Simulation summary

Compound	Symmetry	Theory	Remark	Zn2SSe–Mg2SSe mixing energy (P-4m2 endmembers as reference) [meV/atom]
MgZn3S2Se2	Fmm2	WC	doubtful: it includes the strain energy of another functional's geometry	9.424